DFT results

Na2 S1 Se3 Ta2 (P3m1, trigonal) was studied in GGA-PBEsol, where its formation enthalpy equals -1.0 eV per atom.